Computed values

Compound, Space group, Case, Theory, Remark, Result
In₆P₅As, P4̄m2, "substitutional Sb on the P site (site 2 of 3), 1 in 10", r2SCAN+SOC, doubtful: it includes the strain energy of another functional's geometry, ΔE_sub 0.6 eV
Ir₂Si, Pnma, "substitutional Sn on the Si site, 1 in 8", GGA-PBEsol, -, density of states N(E) averaged over approximately EF ± 0.4 eV 0.500 states/eV per atom
(100) HfTi₂Si₂ surface, P4/mbm, 3.4 Å film, MGGAC, -, density of states N(E) averaged over approximately EF ± 0.2 eV 1.215 states/eV per atom
(101̄0) Y₃Sb₂S surface, P3̄m1, 14.4 Å film, r²SCAN, -, surface energy σ 1.4 J m-2